DFT results

With the Bethe-Salpeter equation (on r²SCAN's bands, from HSE06's gap), we obtain for Ge2K2O6Zn [C2221, no. 20] (gap: HSE06) a photon energy of the first bright exciton (counted from HSE06's gap) of 4.13 eV.

Calculations on Al5CuZr2 [Pbam, no. 55] with r²SCAN yield a net magnetic moment of 0.0 μB/atom.

Calculations on the (100) Ba15Cu32O32Pb surface [I-4m2, no. 119] with r²SCAN yield a surface energy of 0.7 J/m2.

With r²SCAN+rVV10, we obtain for Ho5Co2Bi [I4/mcm] an elongation of the equilibrium shape of 1, a flatness of the equilibrium shape of 1.2, a share of the equilibrium shape on its main form of face of 29 %, a mean surface energy of the equilibrium shape of 1.15 J/m², a formation energy of a 5 nm particle of -0.139 eV per atom and a sphericity of the equilibrium shape of 0.95.

With r²SCAN, we obtain for Al16Ba7MnO32 [P1, no. 1] a bulk modulus of 87 GPa.

With the study of a defect in DD-RSH-CAM (with r²SCAN+rVV10's lattice and size correction), we obtain for K_i in S8O (cyclooctasulfur monoxide) [Pca21, no. 29] a defect's donor level by DD-RSH-CAM, below the conduction-band bottom of 1.36 eV, a defect's acceptor level by DD-RSH-CAM, above the valence-band top of 3.26 eV and a defect's deepest level by DD-RSH-CAM, from the nearer band edge of 1.36 eV.

With DD-r²SCANH with spin-orbit coupling, we obtain for GeSc2Te4 [R-3m, no. 166] an excess of the least direct gap over the band gap by DD-r2SCANH of 0.17 eV.

With r²SCAN, we obtain for PdO2 [Pnnm] a bulk modulus of 208 GPa.

With r²SCAN, we obtain for BaPdSi3 [I4mm] a volume of 20 Å³/atom.

With r²SCAN, we obtain for a dilute Rh dopant in orthorhombic Ge5Y3 a heat of solution of Rh of -0.64 eV, a heat of solution of Rh at saturation of 1.03 eV and a change of volume by one atom of Rh of 4.6 Å³.

Calculations on NbGe [P213] with r²SCAN yield a density of 8.12 g/cm³, an energy above competing phases of 69 meV/atom, a cohesive energy of 5.54 eV/atom and a states at Fermi level of 0.38 per eV per atom.

Calculations on Hf4GaP [P4/mcc] with r²SCAN+rVV10 yield a shear modulus of 102 GPa and a Young's modulus of 248 GPa.